Computed values

Crystal, Symmetry, Case, Theory, Remark, Top optical phonon [cm-1]
MgCd2S2Se, "P3m1, #156", -, vdW-DF-cx, without LO-TO splitting, 353
HfNBr, -, sheet, PET-OMat-S (machine-learned potential), without LO-TO splitting, 658
B3PAsSb, "P3m1, #156", -, DFT-PBE, without LO-TO splitting, 761
Hf2Zr3N5, "R-3m, #166", -, PET-OMAD-S (machine-learned potential), without LO-TO splitting, 556
YPb3, "Pm-3m, #221", -, PET-OMat-S (machine-learned potential), without LO-TO splitting, 111
Si3C5, "P-43m, #215", -, DFT-PBEsol, without LO-TO splitting, 894
Ge2ScSbTe5, R3m, -, rev-vdW-DF2, without LO-TO splitting, 226
HfTa3C4, Pm-3m, +1% biaxial strain in the (111) plane, DFT-PBE, without LO-TO splitting, 637
CuBr, -, sheet, PET-OMat-S (machine-learned potential), without LO-TO splitting, 170
Ag3AuCu2Sn2, "Pm, #6", -, PET-MAD-S 1.6 (machine-learned potential), without LO-TO splitting, 169
In2GaN3, "P-3m1, #164", (10-10)-plane biaxial strain: +1.5%, GFN1-xTB (tight binding), without LO-TO splitting, 341
BaSrZrPbO6, "Pmm2, #25", -, SevenNet-0 (machine-learned potential), without LO-TO splitting, 707